Simulation summary

Task: estimate the r2SCAN result for Ba2PtZrO6 (space group Fm-3m).
Answer: avg. Bader vol. (Ba) 21.4 Å³, avg. Bader vol. (Pt) 12.0 Å³, avg. Bader vol. (Zr) 9.8 Å³ and avg. Bader vol. (O) 12.3 Å³

Task: estimate the r2SCAN result for triclinic Fe3N5Sr3 (space group #2).
Answer: conduction-band effective mass at 14° to the b direction 3.7 m_e, effective electron mass at 9° to the [1−1−1] direction 5.6 m_e and me* at 26° from the (100) plane normal 14 m_e